Computed values

| crystal | space group | theory | length of lattice vector a [Å] | c [Å] | density ρ [g/cc] | avg. NN distance rNN [Å] | average distance from Ge to its 6 nearest neighbors [Å] |
|---|---|---|---|---|---|---|---|
| GeI2 | R-3m | r2SCAN+rVV10 | 4.221 | 20.84 | 5.058 | 3.000 | 3.000 |